Computed values

When the B_i-C_i defect pair in Mo (space group Im-3m, No. 229) (108-site supercell, 3.67 Å apart, sharing 1 host neighbour, B beside 6 Mo, C beside 6 Mo) is calculated with DFT-r2SCAN, the change in relaxation volume upon pair formation is -0.2 Å^3, the max. displacement of a matrix atom is 0.44 Å, the q_Bader(B) is -1.00 e, the minimum B-Mo distance is 1.98 Å, the q_Bader(C) is -1.50 e and the minimum C-Mo distance is 1.97 Å.

When the substitutional Ta-Ta pair on Cu sites in Cu (space group Fm-3m, No. 225) (108-site supercell, 2.68 Å apart, on lattice sites 2.53 Å apart, sharing 4 host neighbours) is calculated with DFT-r2SCAN, the change in relaxation volume upon pair formation is 0.8 Å^3, the max. displacement of a matrix atom is 0.11 Å, the q_Bader(Ta) is 1.00 e, the minimum Ta-Cu distance is 2.56 Å and the distance of the tantalum atom from its nominal lattice position is 0.07 Å.

We ran DFT-r2SCAN on the C-F pair, with C interstitial and F substituting off-center for Ir, in Ir (space group Fm-3m, No. 225) (108-site supercell, 4.77 Å apart, sharing no host neighbours, C beside 6 Ir, F beside 3 Ir) and found that its change in relaxation volume upon pair formation is -0.4 Å^3, its max. displacement of a matrix atom is 0.20 Å, its q_Bader(C) is -0.60 e, its minimum C-Ir distance is 2.03 Å, its q_Bader(F) is -0.65 e and its minimum F-Ir distance is 2.27 Å.

We ran DFT-r2SCAN on the Si-C pair (Si on Ru's site and interstitial C) in Ru (space group P63/mmc) (96-site supercell, 2.05 Å apart, sharing no host neighbours, C beside 5 Ru) and found that its change in relaxation volume upon pair formation is -0.7 Å^3, its max. displacement of a matrix atom is 0.12 Å, its q_Bader(Si) is 0.82 e, its minimum Si-Ru distance is 2.47 Å, its distance of the silicon atom from its nominal lattice position is 0.25 Å and its q_Bader(C) is -1.14 e.

When the C_i-H_i defect pair in AlRu (space group Pm-3m, No. 221) (CsCl type structure, 108-site supercell, 2.84 Å apart, sharing 1 host neighbour, C beside 2 Al and 4 Ru, H beside 2 Ru and 2 Al) is calculated with DFT-r2SCAN, the change in relaxation volume upon pair formation is 0.0 Å^3, the max. displacement of a matrix atom is 0.45 Å, the q_Bader(C) is -1.54 e, the minimum C-Al distance is 1.92 Å, the q_Bader(H) is -0.53 e and the minimum H-Ru distance is 1.68 Å.